Calculated properties

[r2SCAN+rVV10] bare a-Al2O3, reaction Ru(EtCp)2 → Ru(EtCp)* + EtCp* (Ru(EtCp)2 = bis(ethylcyclopentadienyl)ruthenium), 1.11 nm² cell (remark: one patch of a glass that a learned potential made): bond distance of the new Ru-O bond in the final state = 2.21 Å, bond distance of the new C-Al bond in the final state = 2.09 Å
[r2SCAN + Boltzmann transport with a constant relaxation time] NbReSi in Ima2, r2SCAN structure, axes c < a < b (remark: this method missed its lab check on Hall coefficients for a constant mean free path; the mean Hall coefficient's sign depends on the scattering that is assumed): ordinary low-field Hall coefficient RH for B ∥ a at 295 K (negative for electrons) = 12.4 ×10⁻¹⁰ m³/C, initial slope dρ_H/dB of the ordinary Hall resistivity for B ∥ b at 295 K (negative if electron-like) = -14.2 ×10⁻¹⁰ m³/C, low-field ordinary Hall coeff. (295 K, B ∥ c, n-type negative) = -1.07 ×10⁻¹⁰ m³/C, ordinary ⟨RH⟩ (295 K, B → 0, orientation average) = -0.976 ×10⁻¹⁰ m³/C